Simulation summary

low-cristobalite SiO2(101) (single-silanol coverage: 4.9 nm⁻²), band of the O-H stretch of OH bonded to Ru (one mode per cell) at the reacting site after the step O-Ru(C5H5)* + H2O + H2O → O-Ru(OH)* + CpH + H2O (earlier: RuCp2 binds at O-H and loses Cp as CpH), slab model with a cell area of 1.6 nm² by r2SCAN+rVV10 (remark: such values missed their lab check in r2SCAN+rVV10; the product may have lower forms) => harmonic vibrational wavenumber ν̃ 3818 cm-1, band position with Morse anharmonic correction 3629 cm-1, harmonic freq. (deuterated, H → D) 2780 cm-1